Computed values

indium gallium nitride InGa₂N₃ [Cc] by r2SCAN+rVV10 -> r2SCAN-BTE phonon thermal conductivity at room temperature, maximised over all directions 73.02 W/(m·K)
chalcopyrite MgGeAs₂ by r2SCAN+rVV10 -> heat of formation -0.34 eV/atom
LuAM (Lu₄Al₂O₉) by HSE06 -> computed E_gap 5.77 eV
Hf-Nb-Mo compound HfNb₆Mo₅ [P3m1] by phonons alone in r2SCAN, at 300 K -> electron mean free path λ at room temperature (r2SCAN) 5.5 nm
LiOH [P4/nmm] by r2SCAN+rVV10 -> modulus of rigidity 12 GPa, Young modulus 32 GPa
ZnGeSe₃ [C222] by r2SCAN+rVV10 -> volume 24.4 Å3/atom
Ga₃BN₄ [Cm] by G0W0 from r2SCAN -> G₀W₀ onset energy for fast impact ionization by hot electrons 10.1 eV, computed G0W0 band gap used for the impact ionization rates 3.98 eV, G0W0 electron lifetime at 15 eV above the CBM 1.58 fs
B7O3N5 [R3m], temperature: 300, grain: 20 by Boltzmann equation in r2SCAN -> lattice thermal conductivity (κ_xx + κ_yy + κ_zz)/3 at room temperature (r2SCAN, BTE) 135.44 W/(m·K), lattice contribution to the thermal conductivity along the least conducting axis at room temperature, calculated by solving the BTE with the r²SCAN functional 120.61 W/(m·K), r2SCAN Boltzmann-transport lattice thermal conductivity anisotropy (highest/lowest direction) at room temperature 1.18, ⟨Γ/ω⟩ (phonon BTE, r2SCAN, 300 K) 0.22 %, r2SCAN BTE coherent share of κ_lat at room temperature 0.52 %, average lattice thermal conductivity at room temperature for a grain size of 20 nm (r2SCAN) 21.1 W/(m·K)